Computed values

* SrAs$_{2}$O$_{4}$ (C2, #5): r2SCAN+rVV10 (remark: without LO-TO splitting) highest-frequency Γ mode without LO–TO splitting 823 cm⁻¹
* ordered Ba$_{0.8}$Ca$_{0.2}$F$_{2}$ (I4/m, #87), 300 K: r²SCAN a-axis phonon thermal conductivity κ$_{ph}$ 2.1 W m⁻¹ K⁻¹, b-axis lattice thermal conductivity 2.1 W m⁻¹ K⁻¹, c-axis phonon thermal conductivity k$_{ph}$ 2.4 W m⁻¹ K⁻¹